Computed values

According to r2SCAN+U, CsK2TiF6 in No. 14 has an electron effective mass me* along the a direction of 45 m_e. According to DFT-r2SCAN, YbO2 in No. 12 has a conduction-band effective mass along b of 15 m_e and a conduction-band effective mass at 2° from the a axis of 30 m_e. According to DFT-r2SCAN, KTl(HF2)2 in No. 97 has an electron effective mass in the ab plane of 1.1 m_e and a me*[001] of 0.84 m_e. At the DFT-r2SCAN level, NaNbO3 in Pna21 shows an electron effective mass me* along the a direction of 0.43 m_e, a conduction-band effective mass along b of 0.55 m_e and a me*[001] of 21 m_e. At the r2SCAN+U+rVV10 level, Al2TiI4Br4 in No. 12 shows an electron effective mass at 2° from the normal to the bc plane of 15 m_e and a conduction-band effective mass along b of 42 m_e. At the r2SCAN+rVV10 level, C10H7F3N2O2 in P21 shows a conduction-band effective mass along b of 12 m_e. At the DFT-r2SCAN level, InAsO4 in Pnma shows an electron effective mass me* along the a direction of 0.31 m_e, a me*[001] of 0.34 m_e and a conduction-band effective mass along b of 0.37 m_e. According to DFT-r2SCAN, Sr3Ta6Si4O26 in No. 189 has an electron effective mass in the ab plane of 45 m_e and a me*[001] of 0.40 m_e. According to r2SCAN+rVV10, CsPbYI6 in P312 has an electron effective mass in the ab plane of 3.2 m_e and a me*[001] of 35 m_e. According to DFT-r2SCAN, CsMoO2(NO3)3 in C2 has a conduction-band effective mass along b of 14 m_e and an electron mass 11° off the c-axis of 19 m_e. At the DFT-r2SCAN level, Zr2OsPdSb2 in No. 122 shows an electron effective mass in the ab plane of 0.78 m_e and a me*[001] of 1.2 m_e. According to DFT-r2SCAN, Sm2Cu(SO4)2(TeO3)2 in No. 2 has an electron effective mass at 14° from the normal to the bc plane of 40 m_e. At the DFT-r2SCAN level, LiSr3SbO6 in No. 167 shows an electron effective mass in the ab plane of 0.45 m_e and a me*[001] of 0.41 m_e. At the r2SCAN+rVV10 level, KYSnBr6 in No. 163 shows an electron effective mass in the ab plane of 6.5 m_e and a me*[001] of 9.6 m_e. According to r2SCAN+rVV10, Cs2HgSe2 in No. 55 has an electron effective mass me* along the a direction of 0.30 m_e, a conduction-band effective mass along b of 0.77 m_e and a me*[001] of 0.89 m_e. According to DFT-r2SCAN, NaLiSb2S4 in No. 5 has a conduction-band effective mass along b of 0.28 m_e, a conduction-band effective mass at 3° from the a axis of 0.31 m_e and an effective mass of electrons at an angle of 3° to the normal of the ab plane of 7.9 m_e. At the r2SCAN+rVV10 level, P2TeS8 in No. 12 shows a me* at 26° from [101] of 0.073 m_e, an electron effective mass along [10−1] of 3.3 m_e and a conduction-band effective mass along b of 19 m_e. At the DFT-r2SCAN level, PuTaN3 in No. 62 shows a me*[001] of 1.7 m_e, a conduction-band effective mass along b of 1.9 m_e and an electron effective mass me* along the a direction of 3.2 m_e. At the r2SCAN+rVV10 level, Cs3Y2PuTe6 in No. 12 shows a conduction-band effective mass along b of 6.2 m_e and a conduction-band effective mass at 6° from the a axis of 20 m_e. At the r2SCAN+rVV10 level, IrSF in No. 160 shows an electron effective mass in the ab plane of 2.7 m_e and a me*[001] of 1.6 m_e. According to r2SCAN+rVV10, MnThTe3 in No. 63 has a me*[001] of 0.80 m_e, an electron effective mass me* along the a direction of 0.88 m_e and a conduction-band effective mass along b of 1.7 m_e. At the r2SCAN+U level, TiOF in No. 10 shows an electron effective mass me* along the a direction of 0.78 m_e, a me*[001] of 0.96 m_e and a conduction-band effective mass along b of 1.4 m_e. According to DFT-r2SCAN, YMg2Ti3S8 in No. 166 has an electron effective mass in the ab plane of 2.3 m_e and a me*[001] of 1.7 m_e. At the r2SCAN+U level, La3MnO6 in No. 36 shows a me*[001] of 9.1 m_e and a conduction-band effective mass along b of 15 m_e.